Calculated properties

crystal	space group	system	functional	formation energy at the VBM for charge state +1 [eV]	formation energy at the VBM for charge state -1 [eV]
ScGa₃N₄	Cm	H interstitial defect, in the growth that favours it most	r2SCAN with HSE06 band edges	-0.87	4.61